Computed values

r2SCAN ΔSCF run on InGaZnO4 in the amorphous phase, O atom (neighbours Ga at 1.86 Å (which has 4 O), Ga at 1.87 Å (4 O), Ga at 2.05 Å (5 O), Zn at 2.17 Å (4 O)), pristine, quenched model 7 (remark: not checked against measurements; a learned potential made the glass) finished: core-level O 1s binding-energy shift (relative to its element's mean in the defect-free film) = 0.73 eV
HSE06 run on beta-silicon nitride, titanium atom occupying a silicon lattice site, charge -1, spin 1/2, about Cs symmetry, nucleus: Si with 4 N at 1.67 to 1.76 Å, 2.97 Å from the atom with the most spin finished: net spin on the atom (in its Voronoi cell) = 0.006 electrons, net s spin on the atom (in its PAW sphere) = 0.003 electrons, net p spin on the atom (in its PAW sphere) = 0.002 electrons, net d spin on the atom (in its PAW sphere) = 0.001 electrons
HISS + transition-state theory with a kT/h prefactor run on non-defect O atom near the interface of a-InGaZnO4 with an a-SiO2 overlayer, 4.3 Å into the amorphous InGaZnO4 from interface 2, total charge +1, reaction: O-H → H on another O, sought towards the channel's middle (remark: one path at one site in one model; the products have a lower arrangement; not checked against measurements) finished: log10 of the zero-point-corrected reverse rate per second (at 125 °C) = 7.2, log10 of the zero-point-corrected reverse rate per second (at 400 °C) = 9.8
RPBE ΔSCF on r2SCAN+rVV10 geometries run on clean (110) surface of tungsten, Mo atom (bonded to 6 C) of intact adsorbed Mo(CO)6, adsorbed at a surface density of 0.88 × 10¹⁴ per cm² (remark: not checked against measurements; at best metastable, as a reacted form is lower; less sure for a transition metal in a compound) finished: core-level Mo 3d5/2 binding-energy shift (relative to Mo bonded to 6 C in gaseous hexacarbonylmolybdenum, after adding the adsorbate-free surface's work function) = -2.13 eV
r2SCAN on r2SCAN+rVV10 geometries run on bare RuAl(110), F atom (bonded to C; one of 3 alike) of intact adsorbed CF3COOH, coverage 1.00 per nm² finished: Bader charge of F (ground state) = -0.67 e, Bader charge of F (with the core hole, counting its charge) = 0.04 e, adsorbate's gain of Bader electrons with the core hole (which overstates the charge transfer) = 0.42, range of the initial-state F 1s shifts over the like atoms (highest less lowest) = 0.07 eV
transition-state theory on rev-vdW-DF2//r2SCAN+rVV10 run on bare NiAl(110) surface, tetrakis(dimethylamido)hafnium adsorbed on a full inhibitor layer of aniline (bound by aniline → C6H6N* + ½ H2; 4.3 per nm²), less one molecule per cell,, A = 0.92 nm² per cell (remark: not checked against measurements; crowded by its periodic images; with estimated vibrations) finished: log10 of the rate constant of molecular desorption in s⁻¹ (150 °C) = 11.8
ωB97M-V//ωB97X-D3(BJ) run on the gas-phase dissociative ionization e⁻ + Rh(SiH3)(CO)3 → Rh(SiH3)(CO)2⁺ + CO + 2 e⁻ (remark: not checked against measurements; far from the other functionals) finished: thermochemical threshold energy at 0 K = 8.98 eV
rev-vdW-DF2 run on HCl* → Cl* + H* on Cl-precovered Ir(111) (6.8 Cl atoms/nm²), in-plane cell area 1.03 nm² (remark: this method missed its lab check on clean surfaces' barriers; any barrier to entering the layer is left out) finished: energy of the transition state relative to the gas-phase reactant = -0.24 eV
r2SCAN+rVV10 run on otherwise clean Si(001)-2×1, strained by −1.5% in its plane, reaction SiH2Cl* → SiHCl* + H* (decomposition of an adsorbed fragment; the group's H moves to a surface Si atom that is three or more bonds from its site, and its Si atom bonds to a surface Si atom that is two bonds from its site) at the two atoms of one dimer (Si-SiH2Cl and Si-Cl), 2.29 nm² cell finished: zero-point correction to the activation barrier = -0.03 eV, zero-point correction to the reaction energy = 0.01 eV
HSE06 on r2SCAN geometries run on amorphous In-Ga-Zn-O (In:Ga:Zn = 4:2:3), O atom (bonded to 2 In and 2 Zn; 3.38 Å from the defect) at interstitial H (charge -1; as H on metal; nearest metals Zn at 1.6 Å, In at 2.1 Å, In at 2.9 Å, In at 3.0 Å and In at 3.1 Å) (remark: such values missed their lab check; a learned potential made the glass; usually not the lowest form at this charge) finished: quadrupole coupling C_Q of ¹⁷O = -1.61 MHz
HSE06 run on carbon (C) (space group Fd-3m), substitutional fluorine dopant, charge +2, spin 1/2, about C3v symmetry, nucleus: C with 3 C at 1.47 to 1.48 Å, with the most spin, mean of 3 alike finished: principal ¹³C hyperfine value (smallest in size) = 16.6 MHz, principal ¹³C hyperfine value (middle in size) = 16.8 MHz, principal ¹³C hyperfine value (largest in size) = 104 MHz, core-polarization part of the isotropic ¹³C hyperfine coupling = -34.6 MHz
PBEsol run on single Ru adatom on the Mo_0.75In_0.25 top layer of Mo(110) (remark: not checked against measurements; the added element's arrangement is assumed) finished: hopping diffusion barrier in the easiest direction = 1.569 eV, barrier for exchange with a surface atom = 1.913 eV
harmonic transition-state theory on r2SCAN+rVV10//rev-vdW-DF2 run on reaction tmm* + O* → CH2C(CH)CH2* + OH* on Ru(10-11), tmm: trimethylenemethane (remark: the same calculation in rev-vdW-DF2 missed its lab check on barriers) finished: log10 of the forward rate constant in s⁻¹ (200 °C, per site at unit coverages) = -1.7, log10 of the forward rate constant in s⁻¹ (300 °C, per site at unit coverages) = 0.9, log10 of the forward rate constant in s⁻¹ (400 °C, per site at unit coverages) = 2.7, log10 of the backward rate constant in s⁻¹ (300 °C, per site at unit coverages) = 3.9
r2SCAN+rVV10 run on wurtzite ZnO with 66.7% Mg on the cation sublattice, (0001) film, 0% epitaxial strain, one Mg32Zn16O48 SQS supercell, single-domain state (remark: not checked against measurements) finished: elastic constant C11 = 206 GPa, elastic constant C12 = 115 GPa, elastic constant C13 = 104 GPa, elastic constant C33 = 164 GPa, elastic constant C44 = 51 GPa
r2SCAN+rVV10 run on amorphous HfO2 with 6.7 OH per nm², reaction Hf(NMe2)4 → HfC8H24N4(H)* (in which the surface's O-H bond parts, with what it took from the surface in brackets; Hf(NMe2)4 = tetrakis(dimethylamido)hafnium) at a full inhibitor layer of aniline (bound by aniline + OH* → C6H6N* + H2O; 4.2 per nm²), 1.19 nm² cell (remark: one patch of a glass that a learned potential made) finished: Bader charge of the reacting O atom at the transition state = -1.32 e, Bader charge of the reacting H atom at the transition state = 0.56 e, Bader charge of the reacting N atom at the transition state = -1.21 e
r2SCAN run on interstitial N at the coincidence interface of RuAl(110) with Ti(0001), one solute atom per 1.26 nm², matched at 10:18 surface cells, rotated by 5.3°, Ti strained by -2.2% and -4.2% (remark: this method missed its lab check; an idealized interface, with no sites tried inside the Ti; the conductor would break within itself first) finished: Rice-Wang change in the work of separation per solute atom (negative if embrittling) (solute on the RuAl fracture surface) = 1.05 eV, change in the work of separation per area (solute on the RuAl fracture surface) = 0.13 J/m²
LDA run on Li-Ti co-doped wurtzite AlN with 2.08% Li and 4.17% Ti on the cation sites, fully relaxed, single Al45Ti2LiN48 SQS (remark: the same calculation in r2SCAN+rVV10 missed its lab check) finished: optical permittivity perpendicular to c = 4.67, optical permittivity along c = 4.96
r2SCAN on r2SCAN+rVV10 geometries run on Si42C10O64 model of amorphous silicon oxycarbide containing 9 at.% carbon and no hydrogen, one N2 molecule, at the migration bottleneck of one glass model, inside a ring with 12 Si, 1 C and 11 O members, centred 2.82 Å from the nearest atom before gas insertion, tightest contact 2.90 Å from guest N to host O (remark: not checked against measurements; the glass is a bond-switching model; for the intact gas, which may also react with the glass; the top is approximate, as no saddle converged) finished: barrier to permeation (highest point of the easiest path through the glass, relative to the free gas) = 0.09 eV, barrier to diffusion (highest point of the easiest path through the glass, relative to the lowest site) = 0.16 eV
PBEsol on HSE06 geometries run on amorphous Al2O3 film on amorphous InGaZn4O7, O vacancy with added 2 H (charge +4; 1.6 Å into the amorphous Al2O3 from the interface; nearest its centre are O at 1.3 Å, H at 1.4 Å and O at 1.8 Å) in a stack (remark: atoms' shifts narrowly missed their lab check; one small model of the interface; includes a wider rearrangement of the stack; atoms move off their sites; the passivant doesn't stay bonded at the defect) finished: initial-state Zn 2p binding-energy shift caused by the defect (one atom 3.3 Å from the defect's centre) = 1.24 eV, initial-state O 1s binding-energy shift caused by the defect (one atom 3.4 Å from the defect's centre) = 1.19 eV, initial-state Zn 2p binding-energy shift caused by the defect (one atom 3.5 Å from the defect's centre) = 1.90 eV, initial-state Al 2p binding-energy shift caused by the defect (one atom 3.6 Å from the defect's centre) = 1.18 eV, initial-state O 1s binding-energy shift caused by the defect (one atom 3.8 Å from the defect's centre) = 0.73 eV, initial-state O 1s binding-energy shift caused by the defect (one atom 3.9 Å from the defect's centre) = 1.77 eV
r2SCAN run on 4H-SiC (space group P63mc), Ti on Si's site next to interstitial H, 4H polytype, charge +1, Cs symmetry, local vibrational mode: the highest of 2, mainly a stretch of C-H (remark: rough, as the stretch pulls hard on its neighbours) finished: harmonic wavenumber = 3257 cm-1, harmonic wavenumber (D in place of the defect's H) = 2372 cm-1, harmonic wavenumber (¹³C in place of ¹²C at a C 1.08 Å from the defect's H) = 3250 cm-1
HSE06 run on alpha-alumina, phosphorus atom occupying an aluminum lattice site, charge +1, spin 1/2, about C3 symmetry, nucleus: O with 3 Al at 1.81 to 1.94 Å, 2.23 Å from the atom with the most spin, mean of 3 alike (remark: this charge is never the stable one) finished: principal ¹⁷O hyperfine value (smallest in size) = -52.4 MHz, principal ¹⁷O hyperfine value (middle in size) = -52.6 MHz, principal ¹⁷O hyperfine value (largest in size) = -104 MHz, core-polarization part of the isotropic ¹⁷O hyperfine coupling = 13.3 MHz
r2SCAN+rVV10 run on initially bare c-TaN(100), with 2.6 N per nm² each exchanged for 3 Cl, surface area of 0.77 nm² per cell (remark: r2SCAN+rVV10's magnetism here may be an artefact; the starting surface has a lower form) finished: mean Bader charge (added Cl bonded to 1 Ta) = -0.57 e, mean Cl-Ta bond length (added Cl bonded to 1 Ta) = 2.321 Å
r2SCAN run on alpha-quartz SiO2 (space group P3221), Al on Si's site next to B on Si's site, charge -1, C1 symmetry, local vibrational mode: the only one, in a phonon gap (remark: its lab check passed, but had no case like this; may lie within the host's longitudinal optical band) finished: isotope shift of the harmonic wavenumber (¹⁰B in place of ¹¹B at the defect's B) = 19.6 cm-1, isotope shift of the harmonic wavenumber (³⁰Si in place of ²⁸Si at a nearby Si) = -6.4 cm-1
ωB97M-V/SMD//B3LYP-D4 with no outer waters run on [B(OH)4]⁻ + C2H5NO2 = [B(C2H4NO2)(OH)3]⁻ + H2O (aqueous), ligand, in any protonation state: glycinate (remark: not checked against measurements, and ωB97M-V/SMD's mean absolute error on binding constants is 8.1 log units) finished: log10 of the equilibrium constant at 25 °C = 0.4, standard Gibbs energy of reaction at 25 °C = -2.3 kJ/mol